Ni2ZnSbO6 (#146) was studied in r²SCAN, where its magnetic moment equals 0.00 μB/atom. the barium tin oxide BaSnO2 (#59) was studied in r2SCAN+rVV10, where its volume equals 23.7 Å³/atom.